DFT results

crystal, symmetry, system, method, remark, static dielectric constant, experiment
CdZnS2, P3m1, -0.5% biaxial strain in the (0001) plane, GGA-PBEsol, doubtful, 9.5, -
ordered In0.5Ga0.5N, "R-3m, rhombohedral", fixed InAlN2 cell, GGA-PBE, doubtful, 37.5, -
Na2HCl, "R-3m, rhombohedral", "under biaxial strain of +1% in the (10-10) plane, other dimensions fixed", GGA-PBE, -, 11.2, -
TiSiC2, "P3m1, trigonal", fixed HfSiC2 cell, GGA-PBEsol, -, 20.9, -
zinc-blende ZnS, -, -, GGA-PBEsol, -, 9.0, "static permittivity 8.3 (sphalerite, mineral)"
ordered AlP0.5As0.5, "R3m, rhombohedral", (0001) plane strained biaxially by -2.4%, GGA-PBE, -, 10.8, -
AgTaS3, R3c, -, GGA-PBE, doubtful, 30.3, -
GaAl5P3As3, "P3m1, trigonal", -, GGA-PBEsol, -, 11.5, -